formula & space group & theory & DOS near E$_{F}$ (about ±0.4 eV) [states/eV per atom] \\
\hline
Ta$_{3}$Rh$_{5}$ & Cmmm & HISS & 0.404 \\